{"formula": "MgZnSe2", "sg": "P-4m2", "case": "vanadium (V, which isn't a vacancy) on Mg's site, an ordered alloy", "xc": "HSE06", "remark": "this method missed its lab check on levels", "full width at half maximum of the emission band at 300 K for hole capture at charge 0 [eV]": 0.37}
{"formula": "ordered Mg₀.₇₅Cd₀.₂₅Te", "sg": "P4̄3m", "case": "P-on-Cd substitution (PCd), ordered phase of the alloy", "xc": "DD-RSH-CAM", "remark": "a charge may not be stable", "full width at half maximum of the emission band at 300 K for hole capture at charge 0 [eV]": 0.53}